Within PBE, B2SbAs in P-4m2, #115 is found to have a calculated band gap of 0.83 eV. Within vdW-DF-C09, W5Mo2 in I4/mmm, #139 is found to have a density of states within about 0.4 eV of the Fermi level of 0.528 states/eV per atom. The (010) surface of GaAlP2 in Pmc21 (13.3 Å film) was studied in PBEsol, where its surface energy equals 0.90 J/m2. Within PBEsol, Cu_Co⁰ in CoCuAl2 in P4/mmm, #123 (periodic cell with 32 atoms) (remark: doubtful) is found to have a net spin moment of the cell of 0.013 μB. Within r2SCAN, the (100) face of ordered Ga0.8Al0.2As in Imm2, #44 (4.0 Å thick layer) is found to have a surface energy of 0.60 J/m2. Within r2SCAN, the (010) face of FeB-type YNi (4.1 Å thick layer) (remark: doubtful) is found to have a density of states within about 0.2 eV of the Fermi level of 0.400 states/eV per atom. The (110) face of Co2PtPd in Pmmm, #47 (4.4 Å thick layer) was studied in PBE, where its net magnetic moment equals 1.20 μB/atom. Within PBEsol, ZrNbCN in P4/mmm, #123 is found to have a density of states within about 0.4 eV of the Fermi level of 0.361 states/eV per atom. A two-dimensional structure of 4H-tin disulfide (4L) was studied in PBE+D3(BJ), where its cleavage energy equals 0.33 J/m2. Within PET-OMat-S (machine-learned potential), the (010) face of PbSi2Ge3 in Imm2, #44 (18.4 Å thick layer) is found to have a surface energy of 0.88 J/m2. Within r2SCAN, Ga_In⁰ (site 1 of 4) in In2GaSbAs2 in P3m1, #156 (48-atom simulation cell, with respect to the elemental phases) (remark: doubtful: it includes the strain energy of another functional's geometry) is found to have a formation energy of 0.22 eV. ordered SrHf0.5Ti0.5O3 in I4/m, #87 was studied in SevenNet-0 (machine-learned potential), where its volume equals 13.1 Å³/atom. Within PBEsol, SrCaPBr in P4/mmm, #123 is found to have a bulk modulus of 44 GPa. Au3In in Pmmn was studied in PBEsol, where its density of states within about 0.2 eV of the Fermi level equals 0.312 states/eV per atom. The (010) surface of GaAl2Sb3 in Imm2 (19.6 Å film) was studied in PBEsol, where its surface energy equals 0.66 J/m2. palladium was studied in PBEsol, where its lattice constant a equals 3.882 Å, its density equals 12.08 g/cm³, its mean distance to the nearest neighbour equals 2.745 Å and its shortest distance between two atoms equals 2.745 Å. In the lab, Pd (Fm-3m) shows a = 3.89 Å (fcc) and a density of 12 g/cm³ (cubic, 293 K).